At the r2SCAN level, a Ga atom (bonded to 5 O at 1.84 to 2.11 Å) in amorphous InGaZnO4 cooled from the melt at 270 K/ps (defect-free, quenched sample 6) (remark: such values missed their lab check; a learned potential made the glass; the sign means little, as η is near 1) shows a quadrupole coupling C_Q of ⁷¹Ga of 15.2 MHz and a field-gradient asymmetry η of 0.91.